Simulation summary

According to DFT-PBE, selenium on the phosphorus site (Se_P) in K4ZnP2 (R-3m) (1/8 substitution) (remark: doubtful) has a net spin moment of the cell of 0.016 μB and a largest spin moment on one atom of 0.002 μB.
At the DFT-PBE level, the neutral zinc vacancy (V_Zn) (site 2 of 2) in CdZn2S3 (R3) (cell size N_atoms = 24) (remark: doubtful: the moment doesn't fit the electron count, so bands are partly filled on this k-mesh) shows a net spin moment of the cell of 1.42 μB and a largest spin moment on one atom of 0.156 μB.
At the DFT (r2SCAN) level, the neutral carbon vacancy (V_C) in Al2CO (aluminium monoxycarbide) (P-6m2) (cell size N_atoms = 32) (remark: doubtful: the moment doesn't fit the electron count, so bands are partly filled on this k-mesh) shows a net spin moment of the cell of 1.125 μB and a largest spin moment on one atom of 0.091 μB.
At the DFT-PBEsol level, iron on the zinc site (Fe_Zn) (site 2 of 5) in CdZn5O6 (P3m1) (1/20 substitution) (remark: doubtful: the moment doesn't fit the electron count, so bands are partly filled on this k-mesh) shows a net spin moment of the cell of 4.801 μB and a largest spin moment on one atom of 3.448 μB.
At the DFT (r2SCAN) level, titanium on the niobium site (Ti_Nb) in LiNbO2 (lithium niobite) (P63/mmc) (25% Ti-doped) shows a net spin moment of the cell of 1 μB and a largest spin moment on one atom of 0.791 μB.
According to HSE03, the neutral fluorine vacancy (V_F) (site 1 of 2) in Y2PF3 (Cmmm) (cell size N_atoms = 24) (remark: doubtful: a missing or small moment may come from starting with too little spin, or none) has a net spin moment of the cell of 0.000 μB and a largest spin moment on one atom of 0.000 μB.
At the DFT (r2SCAN) level, neutral interstitial lithium (Li_i) in LiCrSSe (R3m) (cell size N_atoms = 28) shows a net spin moment of the cell of 22 μB and a largest spin moment on one atom of 3.206 μB.
According to PBE0, the neutral arsenic vacancy (V_As) in Al3PAsSb (P3m1) (cell size N_atoms = 24) (remark: doubtful) has a net spin moment of the cell of 0.500 μB and a largest spin moment on one atom of 0.065 μB.
According to revPBE, zirconium on the scandium site (Zr_Sc) in ScGaAl2N4 (Pm) (+3% biaxial strain in the (010) plane ({11-20} of the parent hexagonal lattice), 1 in 4 substituted) has a net spin moment of the cell of 0.925 μB and a largest spin moment on one atom of 0.294 μB.
According to DFT (r2SCAN), the neutral barium vacancy (V_Ba) in rock-salt baria (cell size N_atoms = 32) has a net spin moment of the cell of 1.999 μB and a largest spin moment on one atom of 0.252 μB.
At the DFT-PBE level, a neutral N vacancy (site 3 of 8) in GeSi2N4 (Pm) (28-atom cell) (remark: doubtful) shows a net spin moment of the cell of 0.499 μB and a largest spin moment on one atom of 0.075 μB.
According to vdW-DF, In substituting for Mo (site 1 of 4) in Mo4S5Se3 (P3m1) (1 in 12) (remark: doubtful: the moment doesn't fit the electron count, so bands are partly filled on this k-mesh) has a net spin moment of the cell of 0.750 μB and a largest spin moment on one atom of 0.215 μB.
At the DFT (r2SCAN) level, the neutral gallium vacancy (V_Ga) in ScGaN2 (R-3m) (cell size N_atoms = 28) (remark: doubtful: the moment doesn't fit the electron count, so bands are partly filled on this k-mesh) shows a net spin moment of the cell of 1.943 μB and a largest spin moment on one atom of 0.239 μB.
According to PBEsol+D3(BJ), nitrogen on the oxygen site (N_O) (next to 2 Sn and 1 Zn) in ZnSnO3 (zinc tin trioxide) (C2/m) (8.33% N-doped) has a net spin moment of the cell of 1 μB and a largest spin moment on one atom of 0.286 μB.
At the DFT-PBE level, the neutral antimony vacancy (V_Sb) in In3As2Sb (P3m1) (cell size N_atoms = 24) (remark: doubtful) shows a net spin moment of the cell of 0.447 μB and a largest spin moment on one atom of 0.087 μB.
At the DFT-PBEsol level, a zinc atom occupying a boron lattice site in calcite-type GaBO$_{3}$ (1/8 substitution) shows a net spin moment of the cell of 1 μB and a largest spin moment on one atom of 0.176 μB.